Computed values

## V2MnCoBi2 (R3m)
DFT (r2SCAN) results
remark: without LO-TO splitting
highest optical phonon frequency at Γ: 300 cm^-1

## rhombohedral ordered Mg0.5Hg0.5S (R3m, rhombohedral), lattice parameters set to MgCdS2 values
PET-MAD-S 1.6 (machine-learned potential) results
remark: without LO-TO splitting
highest optical phonon frequency at Γ: 339 cm^-1